Calculated properties

## gaseous B(vinyl)Cl2, name: dichloro(vinyl)borane
ωB97X-D3(BJ) results
Hirshfeld charge q(B): 0.17 e
Hirshfeld partial charge on the CH=CH2 group: -0.04 e
Hirshfeld net atomic charge on each chlorine: -0.07 e

## gaseous BMe(NMe2), name: (dimethylamido)(methyl)boron
ωB97X-D3(BJ) results
Hirshfeld charge q(B): 0.06 e
Hirshfeld charge of the methyl ligand: -0.07 e
Hirshfeld (stockholder) charge on the dimethylamido moiety: 0.01 e
integrated spin density on the B atom (Hirshfeld partitioning): 0.76
Hirshfeld spin population of the methyl group: 0.12
Hirshfeld spin population of the NMe2 group: 0.13

## gaseous BCl(OH)⁻, singlet, in loosely held pieces, anion of: chloro(hydroxo)boron
ωB97X-D3(BJ) results
Hirshfeld charge q(B): -0.21 e
Hirshfeld charge q(Cl): -0.59 e

## gaseous BMe(OH2), name: aqua(methyl)boron
ωB97X-D3(BJ) results
Hirshfeld charge q(B): 0.10 e
Hirshfeld charge of the methyl ligand: 0.02 e
Hirshfeld charge on the aqua ligand: -0.12 e

## gaseous BCl2(O2CH)⁺, doublet, cation of: dichloro(formato)borane
ωB97X-D3(BJ) results
Hirshfeld charge q(B): 0.29 e
lowest Hirshfeld (stockholder) charge at any one chlorine centre: 0.10 e
most positive Cl net atomic charge by Hirshfeld partitioning: 0.26 e
Hirshfeld charge on the formato ligand: 0.34 e
integrated spin density on the B atom (Hirshfeld partitioning): 0.01
minimum stockholder (Hirshfeld) spin population at an individual Cl atom: 0.01

## gaseous BCl2(NH2)⁻, doublet, anion of: aminodichloroborane
ωB97X-D3(BJ) results
remark: the ion is at best metastable
Hirshfeld charge q(B): -0.16 e
Hirshfeld net atomic charge on each chlorine: -0.31 e
sum of Hirshfeld atomic charges in the amido ligand: -0.22 e
integrated spin density on the B atom (Hirshfeld partitioning): 0.65
Hirshfeld Nα − Nβ for each Cl atom: 0.11
amido ligand spin population (Hirshfeld): 0.13

## gaseous BMeBr⁺, singlet, cation of: bromo(methyl)boron
ωB97X-D3(BJ) results
Hirshfeld charge q(B): 0.42 e
Hirshfeld charge of the methyl ligand: 0.24 e
Hirshfeld charge q(Br): 0.34 e

## gaseous BH3(PH3)⁻, doublet, in loosely held pieces, anion of: trihydrido(phosphine)boron
ωB97X-D3(BJ) results
remark: the ion is at best metastable
Hirshfeld charge q(B): -0.23 e
integrated spin density on the B atom (Hirshfeld partitioning): 0.16

## gaseous BHMeCl, name: chloro(methyl)borane
ωB97X-D3(BJ) results
Hirshfeld charge q(B): 0.17 e
Hirshfeld charge q of the H atom bonded only to the central B: -0.05 e
Hirshfeld charge of the methyl ligand: -0.04 e
Hirshfeld charge q(Cl): -0.08 e

## gaseous BH3⁺, doublet, cation of: borane
ωB97X-D3(BJ) results
Hirshfeld charge q(B): 0.57 e
lowest Hirshfeld (stockholder) charge at any one hydrogen centre: 0.07 e
most positive H net atomic charge by Hirshfeld partitioning: 0.18 e
integrated spin density on the B atom (Hirshfeld partitioning): 0.47
minimum stockholder (Hirshfeld) spin population at an individual H atom: 0.01
maximum Hirshfeld spin population on a single H atom: 0.26

## gaseous BCl2(NHMe), name: dichloro(methylamino)borane
ωB97X-D3(BJ) results
Hirshfeld charge q(B): 0.17 e
Hirshfeld net atomic charge on each chlorine: -0.09 e
Hirshfeld charge on the methylamido ligand: 0.02 e

## gaseous BBr3(CO)⁻, doublet, anion of: tribromo(carbonyl)boron
ωB97X-D3(BJ) results
Hirshfeld charge q(B): -0.02 e
lowest Hirshfeld (stockholder) charge at any one bromine centre: -0.24 e
most positive Br net atomic charge by Hirshfeld partitioning: -0.22 e
Hirshfeld charge of the carbonyl ligand: -0.30 e
integrated spin density on the B atom (Hirshfeld partitioning): 0.12
minimum stockholder (Hirshfeld) spin population at an individual Br atom: 0.01

## gaseous BCl2(PH3)⁻, singlet, anion of: dichloro(phosphine)boron
ωB97X-D3(BJ) results
Hirshfeld charge q(B): -0.03 e
Hirshfeld net atomic charge on each chlorine: -0.20 e
Hirshfeld (stockholder) charge on the phosphane ligand: -0.57 e

## gaseous BCl2(AsH3)⁻, singlet, anion of: (arsine)dichloroboron
ωB97X-D3(BJ) results
Hirshfeld charge q(B): -0.18 e
Hirshfeld net atomic charge on each chlorine: -0.28 e
Hirshfeld charge on the arsine ligand: -0.26 e

## gaseous B(SiCl3)Cl2, name: dichloro(trichlorosilyl)borane
ωB97X-D3(BJ) results
Hirshfeld charge q(B): 0.06 e
Hirshfeld charge on the trichlorosilyl ligand: -0.01 e
Hirshfeld charge q per single-atom Cl ligand on the central B: -0.03 e

## gaseous BH3(PMe3), name: trihydrido(trimethylphosphine)boron
ωB97X-D3(BJ) results
Hirshfeld charge q(B): -0.18 e
Hirshfeld charge q per single-atom H ligand on the central B: -0.09 e
Hirshfeld charge on the trimethylphosphine ligand: 0.44 e